First-principles data

| Formula | Case | Method | Remark | Result |
|---|---|---|---|---|
| single Al adatom at a close-packed step on the Nb(110) surface | - | r2SCAN+rVV10 | the program warned about an electronic state; the slab's magnetism may be an artefact | energy at the step's foot relative to the terrace -1.075 eV |
| WCl5 on θ-TaN(0001) capped by one full layer of NH standing in for the next N layer | non-dissociative adsorption, θ = 1.12 nm⁻² | rev-vdW-DF2 | not checked against measurements; an idealized termination | adsorption energy (negative if bound) -1.17 eV |
| subsurface interstitial O under the Al-terminated Al3Ti(110) surface | the most weakly bound atom of an adsorbed layer of 5.7 O atoms/nm² (4 per cell), with the others left on the surface, most stable site 2.15 to 5 Å deep | rev-vdW-DF2 | - | largest displacement of a host atom (in the cell, from all its O atoms together) 0.46 Å; strain energy of the host lattice (in the cell, from all its O atoms together) 1.25 eV |
| glassy ZrO2 | one triplet O2 molecule, site of lowest insertion energy in one supercell, nearest atom of the unperturbed glass 2.26 Å from its center, tightest contact O–O 2.31 Å | PBE0-D3(BJ) on r2SCAN+rVV10 geometries | not checked against measurements; a learned potential made the glass; the search can miss sites where the gas takes an electron or reacts | solution energy (from the free gas, negative if bound) 0.92 eV |